compound; space group; method; calculated band-gap energy [eV]
C2H6N3O4PS; Cc; r2SCAN+rVV10; 4.0
TlPbSbCl6; P-31c; HSE06; 3.2
Sc3AsTe2; C2/m; HSE06; 0.0
W2(PO4)3; R-3; r2SCAN+U; 1.6